{"compound": "gas-phase oxidative addition Rh(MeC(NMe)2)(CO)2 + Si2H6 → Rh(MeC(NMe)2)(SiH3)2(CO)2", "system": "Me-amd: N,N'-dimethylacetamidinate", "method": "ωB97X-D3(BJ)", "product-state d_Si–Si of the scissile bond after cleavage [Å]": 3.06, "Mayer bond order of the broken Si–Si bond in the product": 0.10, "d(Rh–Si) of the new bond in the product [Å]": 2.34, "Rh Hirshfeld charge (product) [e]": 0.25}
{"compound": "the second intermediate in the aqueous cleavage of the Si-Si bond of SiF3-SiH2OH (a cluster model of silicon) by HF2⁻", "system": "3 further explicit waters, etchant at 1 mol/L, associative path; at this point: adduct", "method": "B3LYP-D4/C-PCM", "Si-Si bond distance (bond to the leaving group) [Å]": 2.408}
{"compound": "third transition state in the aqueous cleavage of the Si-Si bond of SiHF-Si on an edge of a ten-atom cage cut from silicon and capped with H, as on a (100) face (a cluster model of silicon) by HF2⁻ with NH4⁺", "system": "3 further explicit waters, etchant at 1 mol/L, its parts already together, associative path; at this point: Si-O forms and H transfer", "method": "B3LYP-D4/C-PCM", "Si-Si bond distance (bond to the leaving group) [Å]": 5.688, "absolute value of the imaginary frequency [cm-1]": 646, "Si···O distance for the bond being formed [Å]": 2.973, "bond angle between the attacking and departing groups [°]": 21}
{"compound": "first intermediate in the aqueous cleavage of the Si-Si bond of SiH2-SiH2 in the ring SiH2(SiH2)4 (a cluster model of amorphous silicon) by OH⁻", "system": "3 further explicit waters, etchant at 1 mol/L, associative path; at this point: adduct", "method": "B3LYP-D4/C-PCM", "Si-Si bond distance (bond to the leaving group) [Å]": 2.352, "silicon–oxygen distance in the new bond [Å]": 1.877, "angle θ between the newly formed bond and the bond to the leaving group (LG) [°]": 96}
{"compound": "first transition state in the aqueous cleavage of the Si-Si bond of SiH2-SiH2 in the ring SiH2(SiH2)5 (a cluster model of amorphous silicon) by F⁻", "system": "3 further explicit waters, etchant at 1 mol/L, associative path; at this point: Si-F forms", "method": "B3LYP-D4/C-PCM", "Si-Si bond distance (bond to the leaving group) [Å]": 2.345, "absolute value of the imaginary frequency [cm-1]": 92, "Si···F distance for the bond being formed [Å]": 2.127, "bond angle between the attacking and departing groups [°]": 86}
{"compound": "second transition state in the aqueous oxidation of the Si-Si bond of SiH3-SiH3 (a cluster model of silicon) by HO2⁻", "system": "2 further explicit waters, etchant at 1 mol/L, multistep oxidation; at this point: Si-O forms, Si-Si breaks and O-O breaks", "method": "B3LYP-D4/C-PCM", "Si-Si bond distance (bond to the leaving group) [Å]": 2.460, "absolute value of the imaginary frequency [cm-1]": 531, "Si···O distance for the bond being formed [Å]": 2.517, "bond angle between the attacking and departing groups [°]": 42}
{"compound": "first transition state in the aqueous oxidation of the Si-Si bond of SiF2-Si on an edge of a ten-atom cage cut from silicon and capped with H, as on a (100) face (a cluster model of silicon) by H2O2 with NH3", "system": "3 further explicit waters, etchant at 1 mol/L, its parts already together, multistep oxidation; at this point: Si-O forms and 2 H transfers", "method": "B3LYP-D4/C-PCM", "Si-Si bond distance (bond to the leaving group) [Å]": 2.352, "absolute value of the imaginary frequency [cm-1]": 818, "Si···O distance for the bond being formed [Å]": 1.984, "bond angle between the attacking and departing groups [°]": 90}